Simulation summary

Crystal & Symmetry & Theory & Result \\
\hline
Co$_4$Ni$_4$Pt & I4/mmm & r²SCAN & formation energy from the elements -0.04 eV per atom \\
Pd$_3$PtIn$_4$ & R3 & r²SCAN & average volume of palladium atoms by Bader partitioning 18.6 Å³; average volume of platinum atoms by Bader partitioning 21.6 Å³; average volume of indium atoms by Bader partitioning 16.4 Å³ \\
CsLiThSe$_3$ & Cmcm & r2SCAN+SOC & r2SCAN+SOC band gap 2.82 eV \\
KYbP$_3$O$_9$ & P$\bar{6}$c2 & HSE06 & theoretical direct gap E$_g$^dir 1.94 eV; theoretical E$_g$ (with SOC) 1.30 eV; theoretical spin-orbit-corrected direct band-gap energy 1.30 eV \\
Rb$_4$ICl$_3$ & I4/mmm & r2SCAN+rVV10 & minimum rubidium–chlorine bond distance d$_{min}$ 3.18 Å; minimum rubidium–iodine bond distance d$_{min}$ 3.40 Å \\
Ca$_2$GaRhO$_6$ & P2$_1$/c & r²SCAN & magnetisation μ$_{0M}$ 0.21 T; spin polarization ratio at the Fermi level -100 % \\
Fe$_4$Zn$_3$ & I4/mmm & r²SCAN & largest sphere-integrated spin magnetic moment 2.77 μ_B \\
SrCaPd2In4 & Amm2 & r²SCAN & second-order elastic constant C$_{11}$ 92.1 GPa; second-order elastic constant C$_{12}$ 60.0 GPa; second-order elastic constant C$_{13}$ 36.8 GPa; second-order elastic constant C$_{22}$ 106 GPa; second-order elastic constant C$_{23}$ 42.1 GPa; second-order elastic constant C$_{33}$ 77.3 GPa \\
A-site-ordered perovskite EuCu$_3$Fe$_4$O$_{12}$ & - & r2SCAN+U & principal EFG component V$_{zz}$ at the O site -8.44 ×10²¹ V/m²; EFG asymmetry parameter η at the O site 1; absolute value of eQV_zz/h at the oxygen nucleus 5.22 MHz; frequency of the uppermost O NQR line 1.38 MHz \\
TaCoGe & F$\bar{4}$3m & r²SCAN & bulk modulus B 206 GPa \\
Hf$_2$TiPt$_4$Sb$_4$ & I$\bar{4}$2m & r2SCAN shifted to the HSE06 gap & theoretical absorption edge offset above E$_g$ 0.66 eV; direct optical absorption onset E$_{onset}$ at 10 μm⁻¹ 2.02 eV; α$_{dir}$(589 nm) 19 per μm; ideal solar cell efficiency for a 0.5 μm thick absorber with direct absorption only 15.3 % \\
Zr$_2$Ir$_2$Au & P4/mbm & r²SCAN & DOS at the Fermi level 0.53 per eV per atom \\
Hf$_4$PN$_3$ & P6$_3$/mmc & r²SCAN & average volume of hafnium atoms by Bader partitioning 11.7 Å³; average volume of phosphorus atoms by Bader partitioning 19.9 Å³; average volume of nitrogen atoms by Bader partitioning 12.4 Å³ \\
Zr10AuBi6 & P-31m & r²SCAN & unscreened plasma frequency 2.28 eV; r.m.s. Fermi speed 2.65 ×10⁵ m/s; ρ$_0$ × λ 27.7 ×10⁻¹⁶ Ω m²; plasma frequency along the direction where it is lowest 1.87 eV; largest intraband plasma frequency 2.93 eV; resistivity × MFP along the best axis 18.1 ×10⁻¹⁶ Ω m² \\
BiInO$_4$ & P2/c & r²SCAN & principal EFG component V$_{zz}$ at the Bi site -13.7 ×10²¹ V/m²; EFG asymmetry parameter η at the Bi site 0.59; absolute value of eQV_zz/h at the bismuth nucleus 140 MHz; frequency of the uppermost Bi NQR line 22.6 MHz; principal EFG component V$_{zz}$ at the In site 4.37 ×10²¹ V/m²; EFG asymmetry parameter η at the In site 0.58 \\
Pr$_5$C$_2$Br$_8$ & P$\bar{1}$ & r2SCAN+rVV10 & minimum C–C interatomic distance 1.40 Å; minimum praseodymium–carbon bond distance d$_{min}$ 2.31 Å; minimum praseodymium–bromine bond distance d$_{min}$ 2.89 Å \\
C$_{10}$H$_{16}$Br$_6$In$_2$P$_2$ & Pm & r2SCAN+rVV10 & ratio of bulk to shear moduli (K/G) 2.32; speed of sound (longitudinal) 2.37 km/s; transverse speed of sound 1.24 km/s; mean acoustic wave velocity 1.39 km/s; Debye temperature 163 K; minimum lattice thermal conductivity 0.42 W m-1 K-1 \\
ZnSiF6 & P-31c & r²SCAN & principal EFG component V$_{zz}$ at the F site 14.8 ×10²¹ V/m²; EFG asymmetry parameter η at the F site 0.21 \\
Fe$_2$(HPO$_3$)F$_2$ & Pnma & r2SCAN+U & average volume of iron atoms by Bader partitioning 9.8 Å³; average volume of hydrogen atoms by Bader partitioning 8.5 Å³; average volume of phosphorus atoms by Bader partitioning 3.7 Å³; average volume of oxygen atoms by Bader partitioning 14.4 Å³; average volume of fluorine atoms by Bader partitioning 13.2 Å³ \\
Ag$_5$GaBr$_8$ & I$\bar{4}$m2 & r2SCAN+rVV10 & hole effective mass in the ab plane 1.6 mₑ; hole mass parallel to the c-axis 4.4 mₑ \\
Mg$_3$RhCu & Cmcm & r²SCAN & hyperbolic window width 0.00 eV; average interband ε₂ between 800 and 2500 nm 32 \\
Y$_3$Ga$_2$Sn$_3$ & Cmcm & r²SCAN & Fermi-level DOS including spin-orbit effects 0.29 per eV per atom \\
BaAgAuSnSe$_4$ & C2 & HSE06 & theoretical energy gap 0.97 eV \\
NbVPd$_4$ & Pmmm & r²SCAN & atomic volume 15.1 Å^3/atom \\
Sr2Pd5Ga3 & Ibam & r²SCAN & atomic volume 19.9 Å^3/atom \\
Ba$_4$SrBi$_3$O$_{12}$ & C2/m & r²SCAN & average net Bader charge per Ba atom 1.60 e; average net Bader charge per Sr atom 1.59 e; average net Bader charge per Bi atom 2.43 e; average net Bader charge per O atom -1.27 e \\
In$_{15}$Sn$_4$Bi & P4/mmm & r²SCAN & average interband ε₂ between 800 and 2500 nm 59 \\
Mg$_2$Ni$_3$O$_8$ & P6$_3$mc & r2SCAN+U & number of electrons in occupied 3d states per Ni atom 7.9; VBM-referenced center of mass of the occupied Ni 3d partial DOS -4.23 eV; number of electrons in occupied 2p states per O atom 5.0; VBM-referenced center of mass of the occupied O 2p partial DOS -3.25 eV \\
SrAgIn$_2$Sn & I4mm & r²SCAN & second-order elastic constant C$_{11}$ 71.4 GPa; second-order elastic constant C$_{12}$ 39.6 GPa; second-order elastic constant C$_{13}$ 31.1 GPa; second-order elastic constant C$_{33}$ 102 GPa; second-order elastic constant C$_{44}$ 24.0 GPa; second-order elastic constant C$_{66}$ 24.5 GPa \\
CoIn$_2$Se$_4$ & I$\bar{4}$2m & r2SCAN+rVV10 & second-order elastic constant C$_{11}$ 53.5 GPa; second-order elastic constant C$_{12}$ 30.3 GPa; second-order elastic constant C$_{13}$ 30.7 GPa; second-order elastic constant C$_{33}$ 50.8 GPa; second-order elastic constant C$_{44}$ 27.7 GPa; second-order elastic constant C$_{66}$ 28.9 GPa \\
CsInPu2Cl8 & P2/m & r2SCAN+U & average volume of cesium atoms by Bader partitioning 38.4 Å³; average volume of indium atoms by Bader partitioning 33.5 Å³; average volume of plutonium atoms by Bader partitioning 21.1 Å³; average volume of chlorine atoms by Bader partitioning 36.2 Å³ \\
Na2UMoO6 & P21/c & r2SCAN+U & average volume of sodium atoms by Bader partitioning 8.2 Å³; average volume of uranium atoms by Bader partitioning 14.2 Å³; average volume of molybdenum atoms by Bader partitioning 10.6 Å³; average volume of oxygen atoms by Bader partitioning 14.2 Å³ \\